crystal, case, functional, ¹²C→¹³C isotope shift of the harmonic frequency for the defect's C atom [cm⁻¹]
InP (indium monophosphide), "defect pair of a C-for-P substitution and the P vacancy, charge +2, Cs symmetry, local vibrational mode: the 3rd highest of 3, mainly a stretch of In-C", r2SCAN meta-GGA, -17.5